{"formula": "Cd2 O5 U1", "sg": "C2/c", "xc": "HSE06", "calculated minimum vertical gap between the valence and conduction bands [eV]": 3.91}
{"formula": "Au3 Cs1 S2", "sg": "P63/mmc", "xc": "HSEsol", "calculated minimum vertical gap between the valence and conduction bands [eV]": 2.10, "calculated Eg (with SOC) [eV]": 1.94, "mass density [g cm⁻³]": 6.02, "E_hull (compound itself excluded from the hull) [meV atom⁻¹]": 42}
{"formula": "Ba1 Br2 Cl1 Cs1", "sg": "Pnma", "xc": "PBE", "calculated minimum vertical gap between the valence and conduction bands [eV]": 4.52}
{"formula": "Cs2NaCrCl6", "sg": "Fm-3m", "xc": "r2SCAN+rVV10", "calculated minimum vertical gap between the valence and conduction bands [eV]": 2.54}
{"formula": "FeW2O6", "sg": "P42/mnm", "xc": "HSE06", "calculated minimum vertical gap between the valence and conduction bands [eV]": 1.46}
{"formula": "Eu1 Hf1 O3", "sg": "Pnma", "xc": "PBE", "calculated minimum vertical gap between the valence and conduction bands [eV]": 0.48}
{"formula": "Ga2 S1 Se1", "sg": "P-3m1", "xc": "HSE06", "calculated minimum vertical gap between the valence and conduction bands [eV]": 2.27}
{"formula": "LiCoSO3F3", "sg": "P-1", "xc": "r2SCAN+U", "calculated minimum vertical gap between the valence and conduction bands [eV]": 3.94}
{"formula": "Cl6 Te1 Tl2", "sg": "P21/c", "xc": "PBE", "calculated minimum vertical gap between the valence and conduction bands [eV]": 2.99}
{"formula": "La2 N6 Nb1 Re1", "sg": "R3", "xc": "HSE06", "calculated minimum vertical gap between the valence and conduction bands [eV]": 1.97}
{"formula": "cesium beryllium phosphate (CsBePO4)", "sg": "F-43m", "xc": "r2SCAN", "calculated minimum vertical gap between the valence and conduction bands [eV]": 6.27}
{"formula": "Ba2 Cu1 O10 Ta3", "sg": "P4/mmm", "xc": "HSE06", "calculated minimum vertical gap between the valence and conduction bands [eV]": 2.19}
{"formula": "Ca1 N2 Ti1", "sg": "Pmmn", "xc": "HSE06", "calculated minimum vertical gap between the valence and conduction bands [eV]": 1.80}
{"formula": "hafnium oxysulfide (HfOS)", "sg": "P63mc", "xc": "r2SCAN+rVV10", "calculated minimum vertical gap between the valence and conduction bands [eV]": 2.86}
{"formula": "Ag1 F2 K1", "sg": "I41/amd", "xc": "HSE06", "calculated minimum vertical gap between the valence and conduction bands [eV]": 3.93}
{"formula": "F6 Rb2 Sc1 Tl1", "sg": "F-43m", "xc": "r2SCAN0", "calculated minimum vertical gap between the valence and conduction bands [eV]": 8.11, "mass density [g cm⁻³]": 4.53, "E_hull (compound itself excluded from the hull) [meV atom⁻¹]": 53}
{"formula": "F4 Ni1 Pb1", "sg": "C2/c", "xc": "r2SCAN+U", "calculated minimum vertical gap between the valence and conduction bands [eV]": 4.43}
{"formula": "O8 Si2 Sr2 V1", "sg": "P4bm", "xc": "r2SCAN+U", "calculated minimum vertical gap between the valence and conduction bands [eV]": 2.54}
{"formula": "Ca1 Mn1 O2", "sg": "R-3m", "xc": "HSE06", "calculated minimum vertical gap between the valence and conduction bands [eV]": 4.23, "mass density [g cm⁻³]": 4.31}
{"formula": "In1 Na1 O6 Pd2", "sg": "Cmcm", "xc": "r2SCAN", "calculated minimum vertical gap between the valence and conduction bands [eV]": 1.68}
{"formula": "Li5GeN3", "sg": "Cc", "xc": "HSE06", "calculated minimum vertical gap between the valence and conduction bands [eV]": 3.98}
{"formula": "calcium fluoroberyllate (CaBeF4)", "sg": "Cmcm", "xc": "r2SCAN0", "calculated minimum vertical gap between the valence and conduction bands [eV]": 11.74, "mass density [g cm⁻³]": 2.94, "E_hull (compound itself excluded from the hull) [meV atom⁻¹]": 14}
{"formula": "PoI4", "sg": "C2/c", "xc": "HSE06", "calculated minimum vertical gap between the valence and conduction bands [eV]": 2.26}
{"formula": "BeP2O5F2", "sg": "C2/c", "xc": "HSE06", "calculated minimum vertical gap between the valence and conduction bands [eV]": 8.29}
{"formula": "F4 Mg1 Na2", "sg": "Pbam", "xc": "HSE06", "calculated minimum vertical gap between the valence and conduction bands [eV]": 8.84}
{"formula": "Cr1 F6 K2 Mg1", "sg": "P4/mmm", "xc": "r2SCAN+U", "calculated minimum vertical gap between the valence and conduction bands [eV]": 1.85}
{"formula": "Au1 Br7 Te1", "sg": "P-1", "xc": "HSE06", "calculated minimum vertical gap between the valence and conduction bands [eV]": 1.98}
{"formula": "Tl5Tm2Bi3Te10", "sg": "C2/m", "xc": "HSE06", "remark": "4f levels left out", "calculated minimum vertical gap between the valence and conduction bands [eV]": 1.24}
{"formula": "Ca1 F6 Na1 Y1", "sg": "P-6", "xc": "HSE06", "calculated minimum vertical gap between the valence and conduction bands [eV]": 9.88}
{"formula": "Cs1 In1 Te2", "sg": "I4/mcm", "xc": "PBE", "calculated minimum vertical gap between the valence and conduction bands [eV]": 1.56}
{"formula": "Be3 Mg1 O24 V8", "sg": "P1", "xc": "HSE06", "calculated minimum vertical gap between the valence and conduction bands [eV]": 4.31}
{"formula": "rock-salt cesium fluoride", "sg": "Fm-3m", "xc": "r2SCANh", "calculated minimum vertical gap between the valence and conduction bands [eV]": 7.15, "mass density [g cm⁻³]": 4.67, "E_hull (compound itself excluded from the hull) [meV atom⁻¹]": -355, "lab value": "density = 4.64 g/cm³ (single crystal)"}